formula, system, functional, remark, correlation energy U [eV]
O2 as a molecular interstitial in a low-density model of amorphous InGaZnO4 at 5.24 g/cm³, "at a site beside a void where it rests at charge 0 as a triplet O2 molecule, with O bonded to no metal, and O bonded to no metal", DFT-r2SCAN, "a learned potential made the glass; not checked against measurements, and a related check on crystals missed; one site in one model; includes a lasting rearrangement of the glass; in a larger cell the conduction band may take its electrons", 0.40